Calculated properties

## (10-10) hexagonal silicon carbide surface (P63/mmc), 12.4 Å film
SCAN results
remark: doubtful: it includes the strain energy of another functional's geometry
surface energy: 3.36 J/m²
experimental value: SiC (phase not stated): mean surface energy = 2.8 J/m² (ceramic)

## (11-20) rhombohedral AuGaPAs surface (R3m), 7.8 Å film
PET-OMAD-S (machine-learned potential) results
surface energy: 0.53 J/m²

## (010) orthorhombic ordered Zr0.5Ti0.5Si surface (Pmc21), 5.2 Å film
LDA results
remark: doubtful: it includes the strain energy of another functional's geometry
surface energy: 2.61 J/m²

## anatase TiO2 (I41/amd), (110) surface, 6.7 Å film
r²SCAN results
remark: doubtful: it includes the strain energy of another functional's geometry
surface energy: 1.54 J/m²
experimental value: TiO2 (anatase, I41/amd): mean surface energy = 0.7 J/m²

## Sc3InN4 (R-3m), (11-20) surface, 4.9 Å film
GGA-PBE results
surface energy: 2.51 J/m²

## RuIrSi2 (P4/mmm), (110) surface, 14.8 Å film
GGA-PBEsol results
surface energy: 0.87 J/m²

## AuCuSn2 (P-6m2), (11-20) surface, 4.2 Å film
GGA-PBEsol results
surface energy: 0.81 J/m²

## (11-20) rhombohedral Cd2PI surface (R3m), 6.5 Å film
GGA-PBEsol results
surface energy: 0.28 J/m²

## LaLuY2O6 (Cm), (010) surface, 5.5 Å film
r²SCAN results
surface energy: 1.55 J/m²

## NdPt3 (Pm-3m), (111) surface, 4.7 Å film
GGA-PBEsol results
surface energy: 1.36 J/m²

## (11-20) trigonal PtSeTe surface (P3m1), 7.8 Å film
GGA-PBE results
surface energy: 0.77 J/m²

## InTiF4 (P-43m), (110) surface, 7.2 Å film
r²SCAN results
remark: doubtful: it includes the strain energy of another functional's geometry
surface energy: -0.04 J/m²

## (101) tetragonal RuNiSi4 surface (P4/mmm), 12.7 Å film
MACE-MPA-0 (machine-learned potential) results
surface energy: 1.05 J/m²

## In2GaP2As (Imm2), (010) surface, 8.3 Å film
PBE+D3(BJ) results
remark: doubtful: it includes the strain energy of another functional's geometry
surface energy: 0.77 J/m²

## (11-20) rhombohedral LAO surface, 8.0 Å film
GGA-PBEsol results
surface energy: 1.40 J/m²

## (001) C54 titanium digermanide surface (Fddd), 10.9 Å film
GGA-PBE results
remark: doubtful: it includes the strain energy of another functional's geometry
surface energy: 1.44 J/m²

## CsCl-type CsI (Pm-3m), (110) surface, 9.6 Å film
PET-OMat-S (machine-learned potential) results
surface energy: 0.09 J/m²

## (010) orthorhombic ordered W0.25Mo0.75 surface (Cmmm), 4.5 Å film
PW91 results
remark: doubtful: it includes the strain energy of another functional's geometry
surface energy: 2.76 J/m²

## (0001) A-type lanthana surface, 18.5 Å film
MACE-MPA-0 (machine-learned potential) results
surface energy: 0.66 J/m²

## (010) monoclinic AuAl surface (P21/m), 8.7 Å film
LDA results
remark: doubtful: it includes the strain energy of another functional's geometry
surface energy: 1.28 J/m²

## (11-20) trigonal SrCdSnH2 surface (P3m1), 14.2 Å film
RPBE results
surface energy: 0.37 J/m²

## (100) t-hafnia surface, 14.2 Å film
MACE-MPA-0 (machine-learned potential) results
surface energy: 1.00 J/m²

## (10-10) hexagonal tantalum mononitride surface (P-62m), 6.0 Å film
PET-MAD-S 1.6 (machine-learned potential) results
surface energy: 3.43 J/m²

## (11-20) trigonal Ag2CuAl surface (P3m1), 5.7 Å film
GGA-PBEsol results
surface energy: 1.26 J/m²

## (11-20) rhombohedral InAlCTe surface (R3m), 3.6 Å film
PBE+D4 results
remark: doubtful: it includes the strain energy of another functional's geometry
surface energy: 0.56 J/m²

## (100) tetragonal zirconium oxysulfide surface (P4/nmm), 9.0 Å film
GGA-PBEsol results
remark: doubtful: it includes the strain energy of another functional's geometry
surface energy: 1.07 J/m²

## SrCdSbF (P4/nmm), (100) surface, 8.9 Å film
RPBE results
surface energy: 0.48 J/m²

## (010) orthorhombic TiVO4 surface (Cmmm), 9.8 Å film
RPBE results
remark: doubtful: it includes the strain energy of another functional's geometry
surface energy: 0.22 J/m²

## orthorhombic MgGeN2 (Pna21), (100) surface, 11.0 Å film
PW91 results
remark: doubtful: it includes the strain energy of another functional's geometry
surface energy: 1.73 J/m²

## HfNF (Pmn21), (100) surface, 6.6 Å film
optB88-vdW results
surface energy: 1.95 J/m²

## ZrV2N3 (P-3m1), (10-10) surface, 5.2 Å film
vdW-DF2 results
remark: doubtful: it includes the strain energy of another functional's geometry
surface energy: 1.83 J/m²

## ScZn2 (I41/amd), (001) surface, 11.8 Å film
GGA-PBE results
surface energy: 0.89 J/m²